When Co5Cu2 (space group P3m1, no. 156) is calculated with DFT-r2SCAN, the density of states within about 0.4 eV of the Fermi level is 0.665 states/eV per atom, the spin polarisation near the Fermi level is -59.90 % and the largest spin moment on one atom is 1.803 μB. We ran DFT-PBEsol on a PdPt2NiGe2(11-20) slab (space group P3m1, no. 156) (d_slab = 6.0 Å) and found that its work function is 4.9 eV. When Ti6VMoC6N2 (space group Pm, no. 6) is calculated with r²SCAN+SOC (remark: doubtful: it includes the strain energy of another functional's geometry), the energy of mixing from Ti3MoC3N and Ti3VC3N in the R3m structure is -0.528 meV/atom. When a neutral Cd vacancy (site 2 of 3) in Mg2Cd4S3Se3 (space group P2/m) (24-atom cell) is calculated with DFT-HSE06 (remark: doubtful: the moment doesn't fit the electron count, so bands are partly filled on this k-mesh), the calculated widest gap near the Fermi level is 1.232 eV, the calculated gap between filled and empty levels is 0.000 eV, the net spin moment of the cell is 0.505 μB and the largest spin moment on one atom is 0.045 μB.